Computed values

## hexagonal ZnO (P6₃mc, #186), intrinsic I2 fault on the (0001) plane
LDA on r2SCAN geometries results
remark: the same calculation in r2SCAN missed its lab check
fault energy per unit area: 51.5 mJ/m²

## amorphous In-Ga-Zn-O (In:Ga:Zn = 5:1:3), O atom (of a hydroxyl; neighbours In at 2.18 Å (which has 6 O), In at 2.19 Å (6 O), In at 2.27 Å (5 O); H at 0.984 Å; 0.98 Å from the defect) at interstitial H (charge +1; as a hydroxyl; nearest metals In at 2.3 Å, In at 2.5 Å, In at 2.6 Å, Ga at 2.6 Å and In at 3.2 Å), 1 eV broadening, energies calibrated against the measured ZnO peak
r2SCAN with half a core hole results
remark: such values missed their lab check; a learned potential made the glass
O K-edge onset energy (σ = 0.25 Mb): 533.75 eV
O K-edge XAS intensity-weighted average energy (IWAE, 528–548 eV): 539.95 eV
O K-edge NEXAFS peak position (1st of 2): 536.0 eV
O K-edge absorption peak energy (2nd of 2 peaks): 541.4 eV

## N-vacancy defect near the interface of pseudomorphically strained Al₀.₂₅Ga₀.₇₅N on GaN(0001), d = 1.6 Å into GaN, interface 1: Ga-polar GaN(0001)/Al₀.₂₅Ga₀.₇₅N
TASK results
remark: one site in one model; the same calculation in HSE06 missed its lab check
thermodynamic charge transition level ε(+1/0) referenced to the GaN valence band maximum: 2.66 eV
thermodynamic charge transition level ε(0/-1) referenced to the GaN valence band maximum: 2.71 eV

## adsorbate-free Ru(0001) surface, ordered monolayer of the carboxylic acid C12H24O3 (R-COOH → RCOO* + ½ H2, R = 11-hydroxyundecyl), packing density 4.54 molecules/nm², 2 per supercell
optB88-vdW on rev-vdW-DF2 geometries results
remark: this kind of calculation missed its lab check; such changes were mostly too negative; noisy by about 0.05 eV
ΔΦ: -1.82 eV

## CH3CCC(CH3)O adsorbed on Al-terminated RuAl(100)
RPBE//rev-vdW-DF2 results
remark: the same calculation in rev-vdW-DF2 missed its lab check
E_ads (negative if bound): -1.91 eV
formation energy relative to CH₄(g), H₂O(g) and H₂(g): 5.98 eV

## zinc blende BP (F4̄3m, #216), point defect S(P), 1E20 defects/cc, defect charge +1, free-carrier scattering off
PBEsol (partly with r2SCAN force constants) + T-matrix and Boltzmann transport results
remark: the same calculation in r2SCAN missed its lab check on dopants that give free carriers
average defect scattering rate of 1.5 THz phonons from mass contrast alone: 4.7e-05 ns⁻¹
average defect scattering rate of 2 THz phonons from mass contrast alone: 0.00015 ns⁻¹
average defect scattering rate of 3 THz phonons from mass contrast alone: 0.00085 ns⁻¹
average defect scattering rate of 4 THz phonons from mass contrast alone: 0.0031 ns⁻¹
average defect scattering rate of 6 THz phonons from mass contrast alone: 0.031 ns⁻¹
average defect scattering rate of 8 THz phonons from mass contrast alone: 0.15 ns⁻¹

## gaseous Ir(OAc)3, name: tris(acetato)iridium
ωB97M-V without VV10//ωB97X-D3(BJ) results
remark: not checked against measurements
static electronic polarizability (αxx + αyy + αzz)/3: 18.9 Å^3

## isolated slab with 4 metal-atom layers built from bulk P21/c Hf₀.₅Zr₀.₅O₂ in the (100) orientation, Hf and Zr ordered on alternating planes, unpassivated
HSE06 on r2SCAN+rVV10 geometries results
remark: not checked against measurements; the k-mesh can miss a band edge
mean ionization potential (IP) of the top and bottom surfaces: 8.26 eV
χ (mean of both faces): 3.19 eV
calculated VBM–CBM gap (counting any surface states): 5.07 eV

## an isolated pair of neutral Kr and Au atoms, lowest electronic state found, relative to the separate atoms
scalar-relativistic PBE0 results
remark: not checked against measurements
interaction potential at an internuclear distance of 1.4 Å: 41.42 eV
interaction potential at an internuclear distance of 1.5 Å: 27.13 eV
interaction potential at an internuclear distance of 1.6 Å: 17.74 eV
interaction potential at an internuclear distance of 1.8 Å: 7.526 eV
interaction potential at an internuclear distance of 2 Å: 3.178 eV
interaction potential at an internuclear distance of 2.2 Å: 1.359 eV

## the reaction Rh(Me-amd)(CO)* → Rh(Me-amd)* + CO* on Al/Rh-terminated RhAl(110), Me-amd: N,N'-dimethylacetamidinate
r2SCAN+rVV10//rev-vdW-DF2 results
remark: this method puts whole depositions too far uphill
ΔE of reaction with adsorbates at infinite separation: 0.61 eV

## α-Al₂O₃ (R3̄c, #167), C(Al)-C(Al) complex, ground-state configuration in each charge state
DD-r2SCAN results
remark: the supercell may bias an open shell's anisotropy; not checked against measurements
algebraically smallest eigenvalue of Pij, the elastic dipole tensor, in the +4 charge state with EF at the valence-band edge (positive if the crystal expands): -9.4 eV
middle principal elastic dipole moment at charge +4, Fermi level at VBM (sign convention: positive expands the crystal): -4.6 eV
largest principal elastic dipole component, q = +4, Fermi level referenced to and set at the VBM (positive sign for lattice dilation): 49.4 eV

## CH₃CCHC(CH₃)O adsorbed on θ-CuAl₂(001) with Al termination
rev-vdW-DF2 results
net atoms-in-molecules (AIM) charge of the adsorbate: -2.24 e
Δφ on adsorption at 1.46 nm² per adsorbate: -0.28 eV
highest harmonic vibrational frequency of the adsorbate: 3040 1/cm